CaCu2GaSi in I4mm by rMS-RPBEl => formation energy -0.32 eV/atom
LaZnGaAl2 in Imm2 by HSE06 (remark: doubtful: it includes the strain energy of another functional's geometry) => formation energy -0.51 eV/atom
Mo3Ru2Ni in P-6m2 by r2SCAN => formation energy 0.13 eV/atom
Ag5In in P-62m by r2SCAN => formation energy -0.04 eV/atom
CoZnI3Br in P1 by HSE06+D3(BJ) => formation energy -0.98 eV/atom
BaAg2SnS2Te2 in C2 by LDA => formation energy -0.63 eV/atom
TiAgAl5 in P4/mmm by mBEEF => formation energy -0.17 eV/atom
Al3PAsSb in P3m1 by PET-MAD-S 1.6 (machine-learned potential) => formation energy -0.48 eV/atom